Calculations on the reaction Co(tmeda)Cl2* + Si* → Co(tmeda)Cl* + SiCl* on Co(0001) (tmeda: tetramethylethylenediamine) with harmonic transition-state theory on optB88-vdW//rev-vdW-DF2 (remark: the same calculation in rev-vdW-DF2 missed its lab check on barriers; a pose with a barely broken bond is lower; close to its periodic image, so may depend on the cell's size; only an estimate, as no saddle converged; further bonds break past the saddle) yield a log10 of the backward rate constant in s⁻¹ (300 °C, per site at unit coverages) of 9.1.
Calculations on the reaction Al(EtCp)I2* → Al(EtCp)I* + I* on Al-terminated Ni2Al3(10-11) with harmonic transition-state theory on RPBE//rev-vdW-DF2 yield a log10 of the backward rate constant in s⁻¹ (300 °C, per site at unit coverages) of 7.9 and a log10 of the reaction probability per collision from the gas (300 °C) of 0.0.
Calculations on the reaction Ir(MeCp)(cod)* → Ir(cyclo[CCH2CH2CHCHCH2CH2CH])(MeCp)* + H* on Ir(111) (cod: 1,5-cyclooctadiene) with harmonic transition-state theory on optB88-vdW//rev-vdW-DF2 (remark: the same calculation in rev-vdW-DF2 missed its lab check on barriers; an adsorbate's ring lies on the surface, and has nearly left its metal; no saddle was found on the path) yield a log10 of the backward rate constant in s⁻¹ (300 °C, per site at unit coverages) of -12.4.
With harmonic transition-state theory on r2SCAN+rVV10//rev-vdW-DF2, we obtain for the elementary step SiCl3OC(CH3)(CHC(CH3)(O))(ads) → SiCl2OC(CH3)(CHC(CH3)(O))(ads) + Cl(ads) on ScSi(010) with Sc/Si termination, indexed with axes c < a < b (remark: the same calculation in rev-vdW-DF2 missed its lab check on barriers; it probably has a faster way to split) a log10 of the backward rate constant in s⁻¹ (300 °C, per site at unit coverages) of -10.0 and a log10 of the reaction probability per collision from the gas (300 °C) of 0.0.